IrSi (Pnma), dissolved Au, rich limits set by the pure elements or spontaneous vacancies, ignoring other compounds by RPBE on r²SCAN geometries (remark: the same calculation in r2SCAN missed its lab check) => equilibrium activation energy of diffusion by Si vacancies, from its most stable site (Ir-rich) 3.19 eV, equilibrium activation energy of diffusion by Si vacancies, from its most stable site (Si-rich) 7.17 eV
niobium silicide NbSi2 (P6222, No. 180), Al in solid solution, rich limits set by the pure elements or spontaneous vacancies, ignoring other compounds by RPBE on r²SCAN geometries (remark: the same calculation in r2SCAN missed its lab check) => equilibrium activation energy of diffusion by Si vacancies, from its most stable site (Nb-rich) 2.26 eV, equilibrium activation energy of diffusion by Si vacancies, from its most stable site (Si-rich) 3.05 eV
zirconium silicide ZrSi2 (Cmcm, No. 63), Be in solid solution, rich limits set by the pure elements or spontaneous vacancies, ignoring other compounds by r2SCAN (remark: this method missed its lab check) => equilibrium activation energy of diffusion by Si vacancies, from its most stable site (Zr-rich) 1.62 eV, equilibrium activation energy of diffusion by Si vacancies, from its most stable site (Si-rich) 2.41 eV
nickel silicide NiSi2 (Fm-3m, No. 225), Ca in solid solution, rich limits set by the pure elements or spontaneous vacancies, ignoring other compounds by RPBE on r²SCAN geometries (remark: the same calculation in r2SCAN missed its lab check) => equilibrium activation energy of diffusion by Si vacancies, from its most stable site (Ni-rich) 0.77 eV, equilibrium activation energy of diffusion by Si vacancies, from its most stable site (Si-rich) 1.24 eV